First-principles data

Task: estimate the r²SCAN on r²SCAN+rVV10 geometries result for an O atom (in C4H10AlO4; bonded to H and O; accepting an H bond from O, donating an H bond to O) of the adsorbed product of the step O-AlMe(OiPr)* + O3 → O-AlMe(OCMe2-OOOH)* (earlier: AlMe2(OiPr) monomer binds at O-H and loses Me as CH4) on hydroxylated alpha-phase Al2O3 (0001) with 15.3 × 10¹⁴ bridging OH groups per cm² (at a coverage of 0.73/nm²) (remark: the product may have lower forms; less sure, as electrons probably drifted into a level that the hole pulls down).
Answer: Bader charge of O with the core hole (hole charge included) -0.41 e and gain in QTAIM electron population of the adsorbate due to the core hole (exaggerates the charge transfer) 0.09